DFT results

compound  case  method  remark  segregation energy E_seg relative to the centre of the film (negative if favourable) [eV per La]
m-HfO2 (-111) slab in vacuum (P21/c, 6 cation layers)  with 2 H2O taken up on each face, doped with 2 La for Hf and 1 O vacancy per 44 Å² cell, dopants in the outermost cation layer  LDA on r2SCAN+rVV10 geometries  the same calculation in r2SCAN+rVV10 missed its lab check; includes a lasting rearrangement of the host  -1.115